Computed values

formula & symmetry & functional & remark & formation energy per atom [eV/atom] \\
\hline
C1 Ge1 Ti1 Zr1 & P6̄m2, no. 187 & rev-vdW-DF2 & - & -0.9 \\
In1 Li1 Mn2 Sn2 & Imma, no. 74 & r2SCAN & - & -0.1 \\
La4 O4 Pb1 Sn3 & I4mm, no. 107 & MACE-MPA-0 (machine-learned potential) & - & -2.3 \\
Cd3 Hg1 Se1 Te5 Zn2 & Cm, no. 8 & PBEsol & - & -0.4 \\
Au2 Hf1 & I4/mmm, no. 139 & PBEsol & - & -0.6 \\
Ir1 K1 S2 & P3̄m1, no. 164 & optB88-vdW & - & -1.0 \\
In4Al3P6Sb & Cm & r2SCAN+rVV10 & doubtful: it includes the strain energy of another functional's geometry & -0.4 \\
Al2 As1 P1 & C2/m, no. 12 & PET-OMAD-S (machine-learned potential) & - & -0.2 \\